Compound; Case; Functional; Remark; Result
AlN(0001), with three F for every four top Al atoms; etch step *AlF + *N + HF(g) + H2O(g) → *AlF-F + *N-H + H2O(g) (HF splitting its H-F bond over AlF and N, with H2O as the proton's relay), at a site with one N that starts bonded to Al at 1.91, Al at 1.93, Al at 1.94 and Al at 1.95 Å, 1.00 nm² cell; r²SCAN+rVV10; "other bonds change too; the polar slab has an unscreened field; the product isn't quite the equation's"; ZPE contribution to the overall reaction energy (reactants and products both separated) 0.14 eV
otherwise H-covered Si(001) with a (2×1) reconstruction; "reaction BH2* + H* → BH* + H2(g) (elimination from an adsorbed fragment; the group's H leaves with the other site's H) at neighbouring atoms of two dimers in one row (Ge-BH2 and Ge-H), A = 2.36 nm² per surface cell"; r²SCAN+rVV10; "other bonds change too; the path's product lies well above the lowest; the surface rearranged as it relaxed"; zero-point vibrational energy (ZPVE) correction to the reaction energy for forming the separated products -0.19 eV
a-Si:H supercell of composition H12Si108 (hydrogen atomic fraction 10%); reaction Si-Si + HF → Si-F + H-Si of one molecule with one Si-Si bond, selected typical bond: 2.36 Å, target Si coordination: 4 Si, leaving Si coordination: 4 Si, angles to the bond at the leaving atom: 88°, 102°, 111°; r²SCAN+rVV10; "a learned potential made the glass; other bonds change too; some cells of the glass have a lower form"; ZPE correction to ΔE_rxn (relative to the separated gas molecule and glass) -0.01 eV
bare SrO-terminated tetragonal SrTiO3(001); etch step COF2(g) → COF (on 1 O and 2 Sr) + F (on 3 Sr and 1 Ti) (COF2 breaking its C-F bond), surface area of 1.21 nm² per cell; r²SCAN+rVV10; -; change in zero-point energy from the separated reactants to the product 0.03 eV